Simulation summary

H-terminated Si(100)-(2×1), one H per surface dimer atom, reaction Si-H* + RuCpEt(CO)2 → Si-Ru(C5H5)(CO)2* + C2H6 (RuCpEt(CO)2 = dicarbonyl(cyclopentadienyl)(ethyl)ruthenium), slab cell with a surface area of 1.18 nm²; HSE06-D3(BJ)//r2SCAN+rVV10 (remark: r2SCAN+rVV10 missed its lab check on barriers; a lower path may exist); activation barrier (from the adsorbed state): 1.99 eV; transition-state energy (relative to the separated reactants): 1.36 eV
non-crystalline SiO2 with 4.1 surface OH groups per square nanometer, reaction HexSH → C6H13S* + H* (by S-H scission, opening one of the surface's Si-O bonds; HexSH = hexanethiol), slab cell with a surface area of 1.45 nm²; r2SCAN+rVV10 (remark: this method missed its lab check on barriers; a lower path may exist; one patch of a glass that a learned potential made; the saddle covers only part of the step; the slab has a lower form); activation barrier (from the adsorbed state): 1.69 eV; transition-state energy (relative to the separated reactants): 0.64 eV